At the r2SCAN level, LiEu3O4 (space group Pnma) shows a Bader volume averaged over Li sites of 2.8 Å3, a Bader volume averaged over Eu sites of 17.1 Å3 and a Bader volume averaged over O sites of 14.9 Å3.
At the r2SCAN level, V4Rh5Cu (space group P4/mmm, no. 123) shows a Bader volume averaged over V sites of 9.7 Å3, a Bader volume averaged over Rh sites of 16.8 Å3 and a Bader volume averaged over Cu sites of 11.2 Å3.
At the r2SCAN level, HoPtSb (space group F-43m, no. 216) shows a Bader volume averaged over Ho sites of 16.2 Å3, a Bader volume averaged over Pt sites of 26.0 Å3 and a Bader volume averaged over Sb sites of 28.1 Å3.
According to r²SCAN+rVV10, Rb2LiAlCl6 (space group Fm-3m, no. 225) has a Bader volume averaged over Rb sites of 25.8 Å3, a Bader volume averaged over Li sites of 3.7 Å3, a Bader volume averaged over Al sites of 4.2 Å3 and a Bader volume averaged over Cl sites of 29.1 Å3.
At the r2SCAN level, YMoGe (space group Pnma, no. 62) shows a Bader volume averaged over Y sites of 15.4 Å3, a Bader volume averaged over Mo sites of 20.6 Å3 and a Bader volume averaged over Ge sites of 23.4 Å3.
At the r2SCAN level, K3HgF7 (space group Cm, no. 8) shows a Bader volume averaged over K sites of 19.6 Å3, a Bader volume averaged over Hg sites of 14.6 Å3 and a Bader volume averaged over F sites of 16.0 Å3.
According to r2SCAN, Zr2CuGe2 (space group C2/m, no. 12) has a Bader volume averaged over Zr sites of 15.6 Å3, a Bader volume averaged over Cu sites of 14.4 Å3 and a Bader volume averaged over Ge sites of 20.3 Å3.
At the r2SCAN level, Zn5Ga2Al2 (space group Imma, no. 74) shows a Bader volume averaged over Zn sites of 16.8 Å3, a Bader volume averaged over Ga sites of 17.8 Å3 and a Bader volume averaged over Al sites of 13.1 Å3.
At the r2SCAN level, Ti5CrCo6 (space group Cmmm, no. 65) shows a Bader volume averaged over Ti sites of 9.7 Å3, a Bader volume averaged over Cr sites of 12.0 Å3 and a Bader volume averaged over Co sites of 16.1 Å3.
At the r2SCAN level, TiAl3C3 (space group P6_3/mmc, no. 194) shows a Bader volume averaged over Ti sites of 8.9 Å3, a Bader volume averaged over Al sites of 4.1 Å3 and a Bader volume averaged over C sites of 18.5 Å3.
According to r2SCAN, Cr3Mn (space group Immm, no. 71) has a Bader volume averaged over Cr sites of 13.5 Å3 and a Bader volume averaged over Mn sites of 13.9 Å3.
At the r²SCAN+rVV10 level, C14H16N2O (space group P-1, no. 2) shows a Bader volume averaged over C sites of 9.6 Å3, a Bader volume averaged over H sites of 6.1 Å3, a Bader volume averaged over O sites of 18.2 Å3 and a Bader volume averaged over N sites of 14.7 Å3.
At the r2SCAN level, YNi5As2 (space group Immm, no. 71) shows a Bader volume averaged over Y sites of 14.6 Å3, a Bader volume averaged over Ni sites of 12.6 Å3 and a Bader volume averaged over As sites of 16.6 Å3.
According to r2SCAN, Sr2Pd5Ga3 (space group Ibam, no. 72) has a Bader volume averaged over Sr sites of 18.4 Å3, a Bader volume averaged over Pd sites of 22.5 Å3 and a Bader volume averaged over Ga sites of 16.7 Å3.
At the r2SCAN level, Nb2Pt9Al (space group P4/mmm, no. 123) shows a Bader volume averaged over Nb sites of 11.6 Å3, a Bader volume averaged over Pt sites of 17.3 Å3 and a Bader volume averaged over Al sites of 5.9 Å3.
According to r2SCAN, La2TiCuAs2O2 (space group P-4m2) has a Bader volume averaged over La sites of 20.0 Å3, a Bader volume averaged over Ti sites of 11.6 Å3, a Bader volume averaged over Cu sites of 15.4 Å3, a Bader volume averaged over As sites of 28.9 Å3 and a Bader volume averaged over O sites of 13.4 Å3.
At the r2SCAN level, Y3Zn2Ge4 (space group C2/m, no. 12) shows a Bader volume averaged over Y sites of 16.5 Å3, a Bader volume averaged over Zn sites of 16.1 Å3 and a Bader volume averaged over Ge sites of 25.2 Å3.
According to r²SCAN+rVV10, SrPbSnBr6 (space group P42nm) has a Bader volume averaged over Sr sites of 19.8 Å3, a Bader volume averaged over Pb sites of 25.5 Å3, a Bader volume averaged over Sn sites of 23.6 Å3 and a Bader volume averaged over Br sites of 43.1 Å3.
According to r2SCAN, ScZrCo2Al (space group Imm2, no. 44) has a Bader volume averaged over Sc sites of 10.9 Å3, a Bader volume averaged over Zr sites of 15.3 Å3, a Bader volume averaged over Co sites of 20.4 Å3 and a Bader volume averaged over Al sites of 12.7 Å3.
According to r2SCAN, Zn2InGa6 (space group P4/mmm) has a Bader volume averaged over Zn sites of 16.8 Å3, a Bader volume averaged over In sites of 23.7 Å3 and a Bader volume averaged over Ga sites of 18.0 Å3.
According to r2SCAN, Cr2V4Se9 (space group C2/c, no. 15) has a Bader volume averaged over Cr sites of 10.8 Å3, a Bader volume averaged over V sites of 10.7 Å3 and a Bader volume averaged over Se sites of 26.3 Å3.
According to r2SCAN, TiAgIn (space group Cmcm, no. 63) has a Bader volume averaged over Ti sites of 13.4 Å3, a Bader volume averaged over Ag sites of 20.1 Å3 and a Bader volume averaged over In sites of 21.9 Å3.
At the r2SCAN level, PdTi4S8 (space group R-3m, no. 166) shows a Bader volume averaged over Pd sites of 16.9 Å3, a Bader volume averaged over Ti sites of 8.8 Å3 and a Bader volume averaged over S sites of 24.9 Å3.
At the r2SCAN level, BaCa2IrO5 (space group Immm, no. 71) shows a Bader volume averaged over Ba sites of 23.0 Å3, a Bader volume averaged over Ca sites of 11.8 Å3, a Bader volume averaged over Ir sites of 11.6 Å3 and a Bader volume averaged over O sites of 13.4 Å3.